Simulation summary

crystal & space group & case & method & theoretical bandgap energy [eV] \\
\hline
orthorhombic Ti$_{2}$ZrPb$_{3}$O$_{9}$ & Cmmm & at 6 GPa & DFT (LDA) & 2.0 \\
Pb2HfO4 & I4/mmm & at 15 GPa & LDA (VWN) & 1.7 \\